Computed values

Task: estimate the PBEsol result for Ta3CN2 in Imm2 (+2% biaxial strain in the (001) plane).
Answer: density of states within about 0.4 eV of the Fermi level 0.231 states/eV per atom, energy relative to the unstrained cell 17.23 meV/atom and mean in-plane stress, positive in tension 11.68 GPa

Q: What does PBEsol give for W2TiRuO8 in P2/m, monoclinic (+1% equibiaxial strain in (001))?
A: The density of states within about 0.4 eV of the Fermi level is 0.444 states/eV per atom, the energy relative to the unstrained cell is 1.676 meV/atom and the mean in-plane stress, positive in tension is 2.501 GPa.

Q: What does r2SCAN give for NbV4Si3 in I4/mcm, tetragonal (+3.6% equibiaxial strain in (001))?
A: The density of states within about 0.4 eV of the Fermi level is 0.717 states/eV per atom and the mean in-plane stress, positive in tension is 14.08 GPa.

Task: estimate the r2SCAN result for Ca3Cu2O4Cl2 in I4/mmm (+1.2% uniaxial strain along [001]).
Answer: density of states within about 0.4 eV of the Fermi level 0.137 states/eV per atom, energy relative to the unstrained cell 0.267 meV/atom and uniaxial stress, positive in tension 0.446 GPa

Task: estimate the PBEsol result for CrWMoO9 in P2/m, monoclinic.
Answer: density of states within about 0.4 eV of the Fermi level 0.225 states/eV per atom

Task: estimate the GFN1-xTB (tight binding) result for NbMo3S7Se in P3m1, trigonal (-0.5% equibiaxial strain in (0001)) (remark: doubtful: it relaxed to a cell whose proportions differ from the given one's by over 8%).
Answer: density of states within about 0.4 eV of the Fermi level 0.257 states/eV per atom, energy relative to the unstrained cell 0.393 meV/atom and mean in-plane stress, positive in tension -0.856 GPa

Task: estimate the PBE result for V6As5P in P-62m.
Answer: density of states within about 0.4 eV of the Fermi level 0.703 states/eV per atom

Q: What does r2SCAN+rVV10 give for Mo3CrN4 in C2/m, monoclinic (+1.5% uniaxial deformation along [0001])?
A: The density of states within about 0.4 eV of the Fermi level is 0.425 states/eV per atom and the largest spin moment on one atom is 2.025 μB.